MgTe/CdTe heterojunction on CdS₀.₁₈₇₅Te₀.₈₁₂₅(001) / HSE06 + SOC / ΔE_c (CdTe relative to MgTe): -1.02 eV / ΔE_v (MgTe relative to CdTe): -0.747 eV / computed E_g(MgTe): 3.01 eV / computed E_g(CdTe): 1.25 eV